Calculated properties

When Ag in place of one Si atom 2.3 Å below the Mo/Si-terminated tetragonal MoSi2(110) surface is calculated with rev-vdW-DF2 (remark: this method missed its lab check on pure metals), the Ag-for-Si substitution energy vs. solid silver and silicon is 3.05 eV.

We ran PBEsol on r2SCAN geometries on B substituting for W in amorphous Ni$_{55}$W$_{45}$ (avg. over sites) (remark: not checked against measurements; a learned potential made the glass; only 1 site gave a value) and found that its substitution energy relative to bulk B and bulk W is 0.86 eV.

We ran PBEsol on r2SCAN geometries on Pd on W's site in amorphous W36Si14N50 (mean over sites) (remark: not checked against measurements; a learned potential made the glass; the glass settled further at some sites) and found that its substitution energy relative to bulk Pd and bulk W is 0.35 eV.

When Sb substituting for Ta in amorphous Ru$_{37}$Ta$_{37}$N$_{26}$ (avg. over sites) is calculated with r2SCAN meta-GGA (remark: not checked against measurements; a learned potential made the glass; only 2 sites gave a value), the substitution energy relative to bulk Sb and bulk Ta is 2.56 eV.